Computed values

| compound | symmetry | functional | S–neighbour distance averaged over the 4 closest atoms [Å] | Se–neighbour distance averaged over the 4 closest atoms [Å] |
|---|---|---|---|---|
| Li2Al2Se3S | Pm, #6 | DFT (PBE) | 2.288 | 2.534 |